DFT results

ClMnS2Sb (No. 62), Se_S (5-fold site), substitution level 1/16 | DFT-HSE06 (remark: not the ground state) | calculated widest band gap in the vicinity of the Fermi level: 2.106 eV | calculated energy separation between the highest filled and lowest empty states: 2.106 eV | M_tot per cell: 40 μ_B | largest single-site spin moment (m_max): 4.570 μ_B
CdHgSe5Te3Zn6 (No. 8) | DFT-r2SCAN | average electron effective mass: 0.10 m_0
In4IrRh2 (10-11) surface (No. 166), 11.5 Å thick layer | r2SCAN+SOC | N(E) within ~0.2 eV of EF: 0.575 states/eV per atom
BaAg2Sn2 (I4/mmm) | r2SCAN+SOC | enthalpy of formation: -0.44 eV/atom
GeInTe3 (No. 148), sheet, 1 layer thick | HSEsol | electron affinity: 4.18 eV
Mg5Sb (100) surface (No. 65), 8.9 Å thick layer | r2SCAN+D3(BJ) | γ_surf: 0.81 J m⁻²
YAu2Al4Si (P4/nmm), neutral Au-on-Si antisite, 32-atom cell | DFT-r2SCAN | N(E) within ~0.4 eV of EF: 0.239 states/eV per atom
AlGa2InSe4 (No. 156), Zn_Al (next to 1 In and 3 Se), substitution level 1/6 | DFT (LDA) (remark: doubtful) | M_tot per cell: 0.000 μ_B | largest single-site spin moment (m_max): 0.000 μ_B